DFT results

Q: What does HSE06 ΔSCF on r2SCAN+rVV10 geometries give for a surface Zn atom (bonded to 4 O, and to F of the adsorbate; 1.0 Å below the adsorbate-free surface's top heavy atom) beside reacted NF3 (split into NO (with O from the slab, on O) and 3 × F (on Zn)) on hydroxyl-covered wurtzite-type ZnO(0001) bearing 5.6 bridge-bonded OH groups per square nanometer (0.92 nm⁻² coverage) (remark: its lab check passed, but had no case like this; the slab has an unscreened polarization field; the slab's own field lowers the top's lines by roughly 0.2 eV against the substrate's; other products may be lower)?
A: The core-level Zn 2p3/2 binding-energy shift (relative to the substrate's own line) is 0.05 eV.